compound  case  method  remark  nuclear quadrupole coupling constant C_Q of ⁷¹Ga [MHz]
amorphous InGaO_x (In/Ga = 1/5)  Ga atom (bonded to 5 O at 1.88 to 2.00 Å), defect-free, quenched sample 7  LAK on r2SCAN geometries  such values missed their lab check; a learned potential made the glass  3.8